amorphous SiO₂ with a surface OH density of 4.1 nm⁻², band of the rock of CH3 bonded to N (mixed with the antisymmetric N-C stretch of CH3 bonded to N; the 4th highest in wavenumber of 4 such; 4 modes per cell) at the reacting site after the step O-H* + SiMe2(NMe2)2 → O-SiMe(NMe2)2* + CH4, slab model with a cell area of 1.5 nm²; r²SCAN+rVV10 (remark: such values missed their lab check in r2SCAN+rVV10; one small patch, and a learned potential made the glass; the product may have lower forms); harmonic wavenumber (intensity-weighted mean) 1086 cm-1; harmonic wavenumber with D in place of H 840 cm-1
amorphous InGaZnO₄ with a surface OH density of 6.9 nm⁻², band of the Ga-O stretch of OH bonded to Ga and In (one mode per cell) at the reacting site after the step O-SiH2(NHtBu)* + H2O → O-SiH2(OH)* + tBuNH2 (earlier: SiH2(NHtBu)2 binds at O-H and loses NHtBu as tBuNH2), slab model with a cell area of 1.2 nm²; GGA-PBEsol (remark: such values missed their lab check in r2SCAN+rVV10; one small patch, and a learned potential made the glass; the product may have lower forms); harmonic wavenumber 531 cm-1